r²SCAN on r²SCAN+rVV10 geometries run on heavily P-doped γ-InSe (R3m), [P] = 3.4×10²⁰ cm⁻³ (2% of Se sites), bulk layered crystal, periodic array of neutral dopants, site beside 3 In (in its layer's lower half, along z), at the undoped r2SCAN+rVV10 lattice, site symmetry 3m, no spin-orbit coupling (remark: the same calculation in HSE06 missed its lab check; another form is close in energy, and other methods may prefer it) finished: calculated carrier-induced bandgap shift at matched hole density (undoped host, uniform neutralising background) = 0.011 eV, absorption-edge blueshift for the pristine host with as many holes and a uniform compensating background = 0.479 eV, optical effective mass of the undoped host with the same number of holes in a jellium background = 0.490 m₀, unscreened free-carrier plasma energy of the dopant-free host under p-type jellium doping to the same carrier concentration = 0.978 eV
r2SCAN meta-GGA run on Sb-substituted Zn2SnO4 (P4122) (6.25% Sn-site substitution, [Sb] = 7.7×10²⁰ cm⁻³), periodic array of neutral dopants, at the undoped r2SCAN lattice, no spin-orbit coupling (remark: the same calculation in HSE06 missed its lab check) finished: calculated band gap change of the undoped host at the same electron concentration in a jellium background = -0.010 eV, blue shift of the absorption edge of the undoped host at the same electron concentration in jellium = 0.955 eV, electron optical effective mass (undoped host, same electron concentration, jellium background) = 0.398 m₀, unscreened plasma energy Ep of the undoped host with an equal conduction-electron density on a uniform positive background = 1.63 eV
TASK on r²SCAN geometries run on SiGe (F-43m) with Zn on 6.25% of the Ge sites (1.5×10²¹ cm⁻³), ordered alloy, periodic array of neutral dopants, at the undoped r2SCAN lattice, no spin-orbit coupling (remark: the same calculation in HSE06 missed its lab check) finished: calculated carrier-induced bandgap shift at matched hole density (undoped host, uniform neutralising background) = 0.070 eV, optical effective mass of the undoped host with the same number of holes in a jellium background = 0.367 m₀, unscreened free-carrier plasma energy of the dopant-free host under p-type jellium doping to the same carrier concentration = 3.32 eV
TASK on r²SCAN geometries run on bulk GaSb (F-43m) in which Se substitutes for 6.25% of the Sb (N_Se = 1.1×10²¹ cm⁻³), periodic array of neutral dopants, at the undoped r2SCAN+rVV10 lattice, no spin-orbit coupling (remark: the same calculation in HSE06 missed its lab check) finished: calculated band gap change of the undoped host at the same electron concentration in a jellium background = -0.013 eV
r2SCAN meta-GGA run on anatase TiO2 (I41/amd) with Sb/(Sb+Ti) = 3.12% (9.1×10²⁰ cm⁻³), periodic array of neutral dopants, at the undoped r2SCAN lattice, no spin-orbit coupling (remark: the same calculation in HSE06 missed its lab check) finished: calculated band gap change of the undoped host at the same electron concentration in a jellium background = 0.042 eV, electron optical effective mass (undoped host, same electron concentration, jellium background) = 0.880 m₀, unscreened plasma energy Ep of the undoped host with an equal conduction-electron density on a uniform positive background = 1.20 eV
LAK on r²SCAN geometries run on Ge-doped In2O3 (Ia-3, 4.8×10²⁰ cm⁻³, 1.56% of In sites substituted), periodic array of neutral dopants, site beside 6 O, at the undoped r2SCAN lattice, site symmetry -3, no spin-orbit coupling (remark: the same calculation in HSE06 missed its lab check; another form is close in energy, and other methods may prefer it) finished: calculated band gap change of the undoped host at the same electron concentration in a jellium background = -0.002 eV, blue shift of the absorption edge of the undoped host at the same electron concentration in jellium = 0.820 eV, electron optical effective mass (undoped host, same electron concentration, jellium background) = 0.334 m₀, unscreened plasma energy Ep of the undoped host with an equal conduction-electron density on a uniform positive background = 1.40 eV
HSE06 on r²SCAN geometries run on BAs (F-43m) with Ge on 3.12% of the B sites (1.1×10²¹ cm⁻³), periodic array of neutral dopants, at the undoped r2SCAN lattice, no spin-orbit coupling (remark: this method missed its lab check) finished: calculated band gap change of the undoped host at the same electron concentration in a jellium background = -0.030 eV, electron optical effective mass (undoped host, same electron concentration, jellium background) = 0.366 m₀, unscreened plasma energy Ep of the undoped host with an equal conduction-electron density on a uniform positive background = 2.07 eV
TASK on r²SCAN geometries run on Ga-doped Si3Ge (P-4m2, 0.694% of Si sites substituted, 2.5×10²⁰ cm⁻³), ordered alloy, periodic array of neutral dopants, site beside 2 Si and 2 Ge, at the undoped r2SCAN lattice, site symmetry mm2, no spin-orbit coupling (remark: the same calculation in HSE06 missed its lab check; another form is close in energy, and other methods may prefer it) finished: calculated carrier-induced bandgap shift at matched hole density (undoped host, uniform neutralising background) = 0.006 eV, optical effective mass of the undoped host with the same number of holes in a jellium background = 0.287 m₀, unscreened free-carrier plasma energy of the dopant-free host under p-type jellium doping to the same carrier concentration = 1.10 eV
HSE06 on r²SCAN geometries run on CdTe (space group F-43m) doped with 9.0×10²⁰ cm⁻³ Sb occupying 6.25% of the Te sublattice, periodic array of neutral dopants, at the undoped r2SCAN+rVV10 lattice, no spin-orbit coupling (remark: this method missed its lab check) finished: calculated carrier-induced bandgap shift at matched hole density (undoped host, uniform neutralising background) = 0.003 eV, absorption-edge blueshift for the pristine host with as many holes and a uniform compensating background = 0.398 eV, optical effective mass of the undoped host with the same number of holes in a jellium background = 0.616 m₀, unscreened free-carrier plasma energy of the dopant-free host under p-type jellium doping to the same carrier concentration = 1.42 eV
r²SCAN on r²SCAN+rVV10 geometries run on 2H-WS2 (P63/mmc) with V on 3.12% of the W sites (5.7×10²⁰ cm⁻³), bulk layered crystal, periodic array of neutral dopants, at the undoped r2SCAN+rVV10 lattice, no spin-orbit coupling (remark: the same calculation in HSE06 missed its lab check) finished: calculated carrier-induced bandgap shift at matched hole density (undoped host, uniform neutralising background) = 0.007 eV, optical effective mass of the undoped host with the same number of holes in a jellium background = 0.767 m₀, unscreened free-carrier plasma energy of the dopant-free host under p-type jellium doping to the same carrier concentration = 1.02 eV
HSE06 on r²SCAN geometries run on β-Ga2O3 (C2/m) with Ta on 4.17% of the Ga sites (1.6×10²¹ cm⁻³), periodic array of neutral dopants, site beside 6 O, at the undoped r2SCAN lattice, site symmetry m, no spin-orbit coupling (remark: this method missed its lab check) finished: calculated band gap change of the undoped host at the same electron concentration in a jellium background = -0.168 eV, blue shift of the absorption edge of the undoped host at the same electron concentration in jellium = 1.290 eV, electron optical effective mass (undoped host, same electron concentration, jellium background) = 0.450 m₀, unscreened plasma energy Ep of the undoped host with an equal conduction-electron density on a uniform positive background = 2.20 eV
HSE06 on r²SCAN geometries run on MgZnO2 (Pmc21) with Cl on 3.12% of the O sites (1.3×10²¹ cm⁻³), ordered alloy, periodic array of neutral dopants, site beside 2 Mg and 2 Zn, at the undoped r2SCAN lattice, site symmetry m, no spin-orbit coupling (remark: this method missed its lab check; another form is close in energy, and other methods may prefer it) finished: calculated band gap change of the undoped host at the same electron concentration in a jellium background = -0.164 eV, blue shift of the absorption edge of the undoped host at the same electron concentration in jellium = 0.994 eV, electron optical effective mass (undoped host, same electron concentration, jellium background) = 0.473 m₀, unscreened plasma energy Ep of the undoped host with an equal conduction-electron density on a uniform positive background = 1.96 eV